DFT results

We ran PBEsol ΔSCF on r2SCAN+rVV10 geometries on a surface Ga atom (bonded to H and 3 N; 0.1 Å below the adsorbate-free surface's top heavy atom) beside reacted B2H6 (rearranged) on bare GaN(10-10) (coverage 1.01 per nm²) (remark: its lab check passed, but had no case like this; other products may be lower) and found that its Ga 2p3/2 binding energy shift relative to the substrate peak is 0.86 eV. We ran r2SCAN ΔSCF on r2SCAN+rVV10 geometries on a surface Ga atom (bonded to 3 As, and to C of the adsorbate; 0.3 Å below the adsorbate-free surface's top heavy atom) beside intact adsorbed hexafluorobutadiene on pristine GaAs(110) (adsorption density 0.74 nm⁻²) (remark: its lab check passed, but had no case like this) and found that its Ga 2p3/2 binding energy shift relative to the substrate peak is -0.13 eV, its initial-state Ga 2p3/2 chemical shift referenced to the substrate signal is -0.36 eV and its final-state contribution to the Ga 2p3/2 core-level shift relative to the substrate peak is 0.23 eV. We ran PBEsol ΔSCF on r2SCAN+rVV10 geometries on a surface Ga atom (bonded to 3 O, and to N of the adsorbate; 1.2 Å below the adsorbate-free surface's top heavy atom) beside the adsorbed product of the step O-Ti(NMe2)3* + H2O → O-Ti(NMe2)2(OH)* + HNMe2 (earlier: Ti(NMe2)4 binds at O-H and loses NMe2 as HNMe2) on amorphous InGaZnO4 with 6.9 OH per nm² (coverage 0.86 per nm²) (remark: its lab check passed, but had no case like this; one small patch, and a learned potential made the glass; the surface is metastable, as it has a lower form; the product may have lower forms) and found that its Ga 2p3/2 binding energy shift relative to the substrate peak is 0.26 eV. When a Ga atom (bonded to 3 C, and to Ge of the surface) of intact adsorbed GaMe3 on adsorbate-free Ge(100) with buckled Ge-Ge dimers in a p(2×2) arrangement (adsorption density 0.78 nm⁻²) is calculated with r2SCAN ΔSCF on r2SCAN+rVV10 geometries (remark: not checked against measurements; at best metastable, as a reacted form is lower), the Ga 2p3/2 binding energy minus that of Ga bonded to 3 C in gaseous trimethylgallium is -2.96 eV, the initial-state component of the Ga 2p3/2 core-level shift (CLS) with respect to Ga bonded to 3 C in the free GaMe3 molecule is -0.72 eV and the ΔEFS, final-state Ga 2p3/2 shift relative to Ga with 3 C neighbors in free Ga(CH3)3 is -2.24 eV. We ran r2SCAN ΔSCF on r2SCAN+rVV10 geometries on a surface Ga atom (bonded to 3 As, and to F of the adsorbate; 2.7 Å below the adsorbate-free surface's top heavy atom) beside reacted NF3 (split into F2N (on As) and F (on Ga and In)) on pristine In0.5Ga0.5As(110) (adsorption density 0.69 nm⁻²) (remark: its lab check passed, but had no case like this; the alloy is an ordered stand-in; other products may be lower) and found that its Ga 2p3/2 binding energy shift relative to the substrate peak is 0.30 eV, its initial-state Ga 2p3/2 chemical shift referenced to the substrate signal is -0.04 eV and its final-state contribution to the Ga 2p3/2 core-level shift relative to the substrate peak is 0.34 eV. We ran RPBE ΔSCF on r2SCAN+rVV10 geometries on a Ga atom (in C2H6Ga; bonded to 2 C, and to 4 Ta of the surface) of the adsorbed product of the step GaMe3 → GaMe2* + Me* on clean Ta(110) (adsorption density 0.81 nm⁻²) (remark: not checked against measurements; the product may have lower forms) and found that its work-function-corrected Ga 2p3/2 core-level shift relative to Ga bonded to 3 C in gaseous GaMe3 (adsorbate-free surface Φ added) is -2.19 eV. We ran PBEsol ΔSCF on r2SCAN+rVV10 geometries on a Ga atom (bonded to 3 C, and to O of the surface) of intact adsorbed GaEt3 on clean m-HfO2(001) (adsorption density 0.95 nm⁻²) (remark: not checked against measurements; the surface is metastable, as it has a lower form) and found that its gallium 2p3/2 core-level binding-energy shift relative to gas-phase TEG Ga bonded to 3 C is -0.90 eV.